* orthorhombic Mo3Se8Ta (space group No. 44), point defect Bi_{Mo} (site 2 of 2), 1 out of 6: HSE06+D3(BJ) (remark: doubtful: it includes the strain energy of another functional's geometry) energy of substitution 5.31 eV